Computed values

transition-state theory on optB88-vdW//r2SCAN+rVV10 run on aminated (001) facet of monoclinic HfO2 with bridge sites occupied by NH2 at 3.8 groups/nm² and OH at 3.8 groups/nm², reaction O-H* + Ru(EtCp)2 → O-Ru(EtCp)* + EtCpH (Ru(EtCp)2 = bis(ethylcyclopentadienyl)ruthenium), 1.06 nm² surface unit cell, gas-phase pressure of 10 Pa (remark: r2SCAN+rVV10 missed its lab check on sticking probabilities; a higher saddle may lie on the way; crowded by its periodic images; the slab has a lower form) finished: common logarithm of the net per-site reaction rate in s⁻¹ at 150 °C, competition from other reactions ignored = -13.8, common logarithm of the net per-site reaction rate in s⁻¹ at 250 °C, competition from other reactions ignored = -11.3, common logarithm of the net per-site reaction rate in s⁻¹ at 350 °C, competition from other reactions ignored = -9.6, common logarithm of the net per-site reaction rate in s⁻¹ at 450 °C, competition from other reactions ignored = -8.4
optB88-vdW//r2SCAN+rVV10 run on a-InGaZnO4 with a surface OH coverage of 6.9 per nm², reaction O-H* + Hf(MeCp)2Me(OMe) → O-Hf(MeCp)2Me* + MeOH (Hf(MeCp)2Me(OMe) = methoxo(methyl)bis(methylcyclopentadienyl)hafnium), simulation cell cross-section 1.16 nm² (remark: not checked against measurements; one patch of a glass that a learned potential made; the slab has a lower form) finished: energy of the adsorbed products relative to the separated reactants = -1.98 eV, ΔE_rxn (separated reactants → separated products) = -0.92 eV, energy cost of desorbing the volatile by-product = 1.05 eV
transition-state theory on rev-vdW-DF2//r2SCAN+rVV10 run on clean (111) surface of copper, reaction CoCp(CO)2 → Co(C5H5)(CO)* + CO* (CoCp(CO)2 = dicarbonyl(cyclopentadienyl)cobalt) at a full inhibitor layer of butanethiol (bound by BuSH → C4H9S* + ½ H2; 6.1 per nm²), 1.48 nm² surface unit cell, gas-phase pressure of 10 Pa (remark: not checked against measurements; from a constrained structure, not a true saddle; the final products' energy is unknown; the inhibitors move aside, over an unknown barrier; the top may be a constrained point on the way into the layer; with estimated vibrations) finished: common logarithm of the net per-site reaction rate in s⁻¹ at 150 °C, competition from other reactions ignored = -63.3, common logarithm of the net per-site reaction rate in s⁻¹ at 250 °C, competition from other reactions ignored = -51.3, common logarithm of the net per-site reaction rate in s⁻¹ at 350 °C, competition from other reactions ignored = -43.2
transition-state theory on r2SCAN+rVV10 run on amorphous MoO3 with 4.1 OH per nm² (a model of molybdenum's native oxide), carrying the product of O-H* + Ru(EtCp)2 → O-Ru(EtCp)* + EtCpH, H2 adsorbed, 1.46 nm² surface unit cell, gas-phase pressure of 10 Pa (remark: not checked against measurements; one patch of a glass that a learned potential made; the reference surface relaxed to a lower form) finished: log10 of the fractional coverage of physisorbed or chemisorbed intact molecules in equilibrium with the gas at 250 °C, not counting reactions = -7.4
ωB97M-V//r2SCAN+rVV10 run on amorphous Al2O3 with 7.2 OH per nm², reaction O-H* + Hf(NMe2)4 → O-Hf(NMe2)3* + HNMe2 (Hf(NMe2)4 = tetrakis(dimethylamido)hafnium) at a full inhibitor layer of bis(dimethylamino)dimethylsilane (bound by SiMe2(NMe2)2 + H* → SiC4H12N* + C2H7N; 1.8 per nm²), 1.11 nm² cell (remark: not checked against measurements; one patch of a glass that a learned potential made; the slab has a lower form; the top may be a constrained point on the way into the layer) finished: saddle-point energy relative to the isolated reactants = -0.46 eV
transition-state theory on rev-vdW-DF2//r2SCAN+rVV10 run on bare TiN(100), reaction RuO4 → RuO3* + O* at a full inhibitor layer of (dimethylamino)dimethyl(octyl)silane (bound by SiMe2(nOct)(NMe2) → SiC12H28N* + ½ H2; 1.1 per nm²), 1.78 nm² cell, gas at 10 Pa (remark: not checked against measurements; from a constrained structure, not a true saddle; other bonds change too; with estimated vibrations) finished: common logarithm of the net per-site reaction rate in s⁻¹ at 150 °C, competition from other reactions ignored = 4.3, common logarithm of the net per-site reaction rate in s⁻¹ at 250 °C, competition from other reactions ignored = 4.3, common logarithm of the net per-site reaction rate in s⁻¹ at 350 °C, competition from other reactions ignored = 4.2
r2SCAN+rVV10 run on clean (110) surface of molybdenum, reaction [C7H15F3NSi]* + MoCl5 → Cl* + [C7H15F3NSi]MoCl4* at a full inhibitor layer of (dimethylamino)dimethyl(3,3,3-trifluoropropyl)silane (bound by SiMe2(C2H4CF3)(NMe2) → SiC7H15NF3* + ½ H2; 2.0 per nm²), simulation cell cross-section 1.54 nm² (remark: not checked against measurements; the top may be a constrained point on the way into the layer) finished: saddle-point energy relative to the isolated reactants = -1.66 eV
transition-state theory on optB88-vdW//r2SCAN+rVV10 run on bare Pt(111), reaction MoCl5 → MoCl4* + Cl* at a full inhibitor layer of butanal (bound by butanal → C4H7O* + ½ H2; 5.4 per nm²), 1.67 nm² cell, gas at 10 Pa (remark: not checked against measurements; the adsorbed precursor is ionized, so this holds only at about one per cell; the inhibitors move aside, over an unknown barrier; the reference layer relaxed to a lower form; with estimated vibrations) finished: Arrhenius activation energy referenced to the adsorbed state at 400 °C = 1.86 eV, log10 of the forward rate constant from the adsorbed state (s⁻¹) at 400 °C = -2.1, log10 of the forward rate per site in s⁻¹ at 400 °C, ignoring the reverse reaction = -8.3
transition-state theory on r2SCAN+rVV10 run on clean (0001) surface of cobalt, reaction Ru(tmm)(CO)3 → Ru(tmm)(CO)3* (between the inhibitors; Ru(tmm)(CO)3 = tricarbonyl(trimethylenemethane)ruthenium) at a full inhibitor layer of trimethoxy(propyl)silane (bound by Si(nPr)(OMe)3 → SiC6H15O3* + ½ H2; 1.4 per nm²), 1.47 nm² surface unit cell, gas-phase pressure of 10 Pa (remark: not checked against measurements; from a constrained structure, not a true saddle; the top may be a constrained point on the way into the layer; with estimated vibrations) finished: log10 of the forward rate constant from the adsorbed state (s⁻¹) at 250 °C = 9.5
transition-state theory on rev-vdW-DF2//r2SCAN+rVV10 (no better than guessing on published processes) run on clean TiN(100) vs. amorphous Si3N4 (4.3 NH2/nm², 4.3 NH/nm²), initial uptake of bis(1-dimethylamino-2-propoxo)copper with no inhibitor, gas-phase precursor at a pressure of 10 Pa (remark: this method missed its lab check on sticking probabilities; first steps on ideal surfaces, not a film's selectivity; one patch of a glass that a learned potential made; the slab has a lower form; this approach missed its lab check on selectivity; uptake on TiN(100) may be too high) finished: decades of uptake selectivity, TiN(100) over Si3N4, at 150 °C = 3.2, decades of uptake selectivity, TiN(100) over Si3N4, at 250 °C = 3.5, decades of uptake selectivity, TiN(100) over Si3N4, at 350 °C = 4.0
r2SCAN+rVV10 run on amorphous SiO2 with 4.1 OH per nm², carrying the product of O-H* + CoCp2 → O-Co(C5H5)* + CpH, reaction Co(C5H5)* + H2 → CoH* + CpH, 1.45 nm² cell (remark: not checked against measurements; one patch of a glass that a learned potential made; the precursor's own reaction is doubtful; the slab has a lower form) finished: energy of the adsorbed products relative to the separated reactants = 0.09 eV, ΔE_rxn (separated reactants → separated products) = 2.08 eV, energy cost of desorbing the volatile by-product = 1.99 eV
ωB97M-V//r2SCAN+rVV10 run on a-Si2N2O with mixed termination (1.7 NH2 + 3.4 OH + 3.4 NH per nm²), reaction O-[C3H9Si]* + Hf(NMe2)4 → O-Hf(NMe2)3* + [C3H9Si]NMe2 (Hf(NMe2)4 = tetrakis(dimethylamido)hafnium) at a full inhibitor layer of (dimethylamino)trimethylsilane (bound by SiMe3(NMe2) + H* → SiC3H9* + C2H7N; 2.5 per nm²), less one molecule per cell,, simulation cell cross-section 1.18 nm² (remark: not checked against measurements; from a constrained structure, not a true saddle; its edge-sharing tetrahedra may be unusually reactive; one patch of a glass that a learned potential made; the slab has a lower form) finished: saddle-point energy relative to the isolated reactants = 1.44 eV, reaction barrier from the adsorbed state = 2.38 eV
transition-state theory on r2SCAN+rVV10 run on hydroxylated hexagonal La2O3(0001), with 10.0 OH per nm², reaction O-H* + Ru(EtCp)2 → O-Ru(EtCp)* + EtCpH (Ru(EtCp)2 = bis(ethylcyclopentadienyl)ruthenium) at a full inhibitor layer of butanethiol (bound by BuSH + OH* → C4H9S* + H2O; 5.8 per nm²), less one molecule per cell,, 1.20 nm² cell, gas at 10 Pa (remark: not checked against measurements; from a constrained structure, not a true saddle; the slab has a lower form; the surface has many forms, and lower ones may exist; with estimated vibrations) finished: log10 A (s⁻¹), reaction from the adsorbed state, 250 °C = 12.8, log10 of the forward rate constant from the adsorbed state (s⁻¹) at 250 °C = -54.8
transition-state theory on r2SCAN+rVV10 (no better than guessing on published processes) run on bare Ru(0001) versus amorphous HfO2 with 6.7 OH per nm², initial uptake of tris(acetylacetonato)ruthenium with no inhibitor, precursor at 10 Pa (remark: this method missed its lab check on sticking probabilities; first steps on ideal surfaces, not a film's selectivity; one patch of a glass that a learned potential made; the limits are for a further step that takes 1 s or no time; this approach missed its lab check on selectivity; uptake on Ru(0001) may be too high) finished: lower limit of the common logarithm of the Ru(0001)-to-HfO2 uptake-rate ratio at 150 °C = 0.0, maximum log10 ratio of uptake rates, Ru(0001) over HfO2, at 150 °C (upper bound) = 6.2
transition-state theory on r2SCAN+rVV10 run on clean (110) surface of tungsten, reaction AlMe2(OiPr) → AlC4H10O* + CH3* (AlMe2(OiPr) = isopropoxodimethylaluminium) at a full inhibitor layer of aniline (bound by aniline → C6H6N* + ½ H2; 2.7 per nm²), 1.48 nm² surface unit cell, gas-phase pressure of 10 Pa (remark: not checked against measurements; an unconfirmed saddle; the inhibitors move aside, over an unknown barrier; the top may be a constrained point on the way into the layer; with estimated vibrations) finished: log10 A (s⁻¹), reaction from the adsorbed state, 250 °C = 13.1, log10 of the forward rate constant from the adsorbed state (s⁻¹) at 250 °C = 1.9
r2SCAN+rVV10 run on clean (0001) surface of ruthenium, reaction CCTBA → C12H9Co2O6* + H* (by C-H scission; CCTBA = dicobalt hexacarbonyl tert-butylacetylene) at a full inhibitor layer of aniline (bound by aniline → C6H6N* + ½ H2; 1.9 per nm²), less one molecule per cell,, simulation cell cross-section 1.57 nm² finished: length of the reacting C–H bond in the transition-state structure = 1.53 Å, length of the reacting H–Ru bond in the transition-state structure = 1.64 Å, length of the reacting C–Ru bond in the transition-state structure = 2.04 Å
r2SCAN+rVV10 run on O-MoO2Br*-bearing amorphous Ta2O5 surface with 4.7 OH per nm², made by O-H* + MoO2Br2 → O-MoO2Br* + HBr, reaction MoO2Br* + H2 → MoHOBr(OH)*, simulation cell cross-section 1.27 nm² (remark: not checked against measurements; one patch of a glass that a learned potential made; the precursor's own reaction is doubtful; the reference surface relaxed to a lower form; the slab has a lower form) finished: reaction barrier from the adsorbed state = 1.60 eV, saddle-point energy relative to the isolated reactants = 1.50 eV, energy of the adsorbed products relative to the separated reactants = 0.50 eV
transition-state theory on rev-vdW-DF2//r2SCAN+rVV10 run on disordered RuO2 layer on Ru(0001), with 3.8 OH per nm² (a model of ruthenium's native oxide), reaction [C5H7O2]* + Ru(tmm)(CO)3 → [C5H7O2]Ru(tmm)(CO)2* + CO (Ru(tmm)(CO)3 = tricarbonyl(trimethylenemethane)ruthenium) at a full inhibitor layer of acetylacetone (enol) (bound by Hacac + OH* → C5H7O2* + H2O; 2.5 per nm²), less one molecule per cell,, 1.57 nm² cell, gas at 10 Pa (remark: not checked against measurements; a structure isn't fully relaxed; an upper limit; from a constrained structure, not a true saddle; its electronic state is in doubt; one patch of a glass that a learned potential made; the true top may be higher; with estimated vibrations) finished: log10 of the forward rate constant from the adsorbed state (s⁻¹) at 250 °C = -13.4
r2SCAN+rVV10 run on AlN(0001), with NH2 on three in four of the top Al atoms and NH3 on the rest, carrying the product of N-H* + MoO2(acac)2 → N-MoO(OH)(acac)2*, reaction MoO(OH)(acac)2* + H2 → (MoO(OH)(acac)2·H2)* (with its H-H bond parted), simulation cell cross-section 1.00 nm² (remark: its electronic state is in doubt; the path was followed in a higher electronic state; the polar slab has an unscreened field; the precursor's own reaction is doubtful; the reference surface relaxed to a lower form) finished: length of the new H-O bond in the product (shorter of two) = 0.97 Å, length of the new H-O bond in the product (longer of two) = 0.97 Å
r2SCAN+rVV10 run on bare cubic TaN(100), distorted, reaction Ru(EtCp)2 → C14H17Ru* + H* (by C-H scission, with the H going to the surface's N; Ru(EtCp)2 = bis(ethylcyclopentadienyl)ruthenium), 1.54 nm² cell (remark: this method missed its lab check on barriers; a structure isn't fully relaxed; the ideal slab's distortion is peculiar to this cell) finished: reaction barrier from the adsorbed state = 1.34 eV, saddle-point energy relative to the isolated reactants = 0.15 eV
r2SCAN+rVV10 run on Si0.5Ge0.5(100)-(2×1), with one Cl on each dimer atom, SiCl4 adsorbed, 1.22 nm² cell (remark: one random arrangement of the alloy) finished: shift in the slab cell's dipole moment caused by adsorption (positive end towards vacuum counted as positive) = -0.01 e Å, zero-point energy correction to the adsorption energy = 0.01 eV, harmonic adsorption entropy at 250 °C and 1 bar = -145 J/(mol K)